Ti4O5 [I4/m, No. 87], +2% uniaxial deformation along [001]
functional: r2SCAN meta-GGA
average DOS within approximately ±0.2 eV of the Fermi level: 0.401 states/eV per atom
elastic strain energy: 5.295 meV atom⁻¹
applied uniaxial stress (σ > 0 for tension): 8.359 GPa

Cs2CuCl3Br [I4mm, No. 107]
functional: r2SCAN+D3(BJ)
average DOS within approximately ±0.2 eV of the Fermi level: 0.493 states/eV per atom